Calculated properties

## TiSiC₂(112̄0) in R3m, film thickness 4.8 Å
r²SCAN results
surface energy per unit area: 2.40 J/m^2

## molybdenum cobalt nickel silicide (Mo₂CoNiSi₂) in R3m, Zn on the Si site (ZnSi) (4-fold site), 1/8 substitution
r²SCAN results
substitutional energy: 0.55 eV

## sodium germanate in Cm, neutral O self-interstitial (Oᵢ), vs. pure elements, 36 atoms/cell
GAM results
remark: doubtful: it includes the strain energy of another functional's geometry
E_form: 1.88 eV

## BiAsSe in Pnma, (110) surface, 7.0 Å film
r2SCAN+D3(BJ)-ATM+SOC results
electron affinity (EA): 4.52 eV

## BeNaAgSnSe₄ in I4̄
PBEsol+D3(BJ) results
remark: doubtful: it includes the strain energy of another functional's geometry
formation energy referenced to the I4̄2m phases of BeAg₂SnSe₄ and BeNa₂SnSe₄: 2.849 meV/atom

## gadolinium manganese silicide (GdMnSi) in P4/nmm, neutral Gd vacancy defect (VGd), vs. pure elements, 24 atoms/cell
HSE results
remark: doubtful: it includes the strain energy of another functional's geometry
E_form: 2.94 eV

## YZr2N3 in P-3m1, (10-10) surface, 14.2 Å film
GGA-PBEsol results
work function Φ: 3.95 eV

## Ge₆SnSe₈, neutral Se vacancy defect (VSe) (next to 2 Ge and 1 Sn) in a sheet, supercell of 30 atoms
GGA-PBEsol results
thickness between the outermost atoms: 3.607 angstrom
average nearest-neighbor outward relaxation at the defect site: 0.140 angstrom
greatest distance moved by any host atom: 0.729 angstrom